Computed values

At the r2SCAN+rVV10 level, V adatom on free-standing 1L 1H-MoTe₂ with one top-face Te atom exchanged for O (adsorbed from below) (remark: this method missed its lab check) shows a z (mid-plane of the sheet = 0) of -3.16 Å.
According to r2SCAN+rVV10, Ca adatom on a free-standing 1T-HfSe₂ monolayer containing a single top-layer Se vacancy (adsorbed from below) (remark: this method missed its lab check) has a z (mid-plane of the sheet = 0) of -3.05 Å.
At the r2SCAN+rVV10 level, Ca adatom on a free-standing 1T-TiS₂ monolayer containing a single top-layer S vacancy (saddle-point geometry for through-sheet diffusion) shows a z (mid-plane of the sheet = 0) of -1.48 Å, an electrons lost by Ca according to Bader charge analysis of 1.50 e, a site-projected moment of Ca (Hirshfeld scheme) of 0.01 μB, a total spin magnetic moment of 4 μB, a minimum Ca–S distance of 2.52 Å and a minimum Ca–Ti distance of 3.50 Å.
At the r2SCAN+rVV10 level, one Sc atom on free-standing monolayer 1H-MoTe2 with one Te vacancy in the upper face (at the transition state for passing through) shows a z (mid-plane of the sheet = 0) of -2.36 Å, an electrons lost by Sc according to Bader charge analysis of 1.47 e, a site-projected moment of Sc (Hirshfeld scheme) of 0.06 μB, a total spin magnetic moment of 1 μB, a minimum Sc–Te distance of 2.60 Å and a minimum Sc–Mo distance of 2.73 Å.
At the r2SCAN+rVV10 level, Sr adatom on free-standing 1L 1H-MoSe₂ with one top-face Se atom exchanged for O (saddle-point geometry for through-sheet diffusion) shows a z (mid-plane of the sheet = 0) of -0.37 Å, an electrons lost by Sr according to Bader charge analysis of 1.26 e, a site-projected moment of Sr (Hirshfeld scheme) of 0.00 μB, a total spin magnetic moment of 0.0 μB, a minimum Sr–O distance of 2.23 Å and a minimum Sr–Mo distance of 2.52 Å.
At the r2SCAN+rVV10 level, Zn adatom on free-standing 1L 1H-MoSe₂ with one top-face Se atom exchanged for O (adsorption from the upper side, relaxed) (remark: this method missed its lab check) shows a z (mid-plane of the sheet = 0) of 3.34 Å.
According to r2SCAN+rVV10, a free-standing 1H-MoS₂ monolayer with one top-face S monovacancy and a single Br atom on the sheet (where it settles when brought in from above) has a perpendicular height above the median plane of the sheet of 1.96 Å, an atoms-in-molecules (Bader) charge of the bromine atom of -0.41 e, a μ_Br (PAW sphere) of 0.07 μB, a distance from the guest Br to the nearest Mo atom in the sheet of 2.63 Å, a displacement of the most displaced sheet atom of 0.22 Å and a net magnetic moment of 1 μB.